First-principles data

r2SCAN run on Fe₄NiPt₄ in I4/mmm finished: Ni–Pt nearest-neighbor distance = 2.63 angstrom, Fe–Pt nearest-neighbor distance = 2.65 angstrom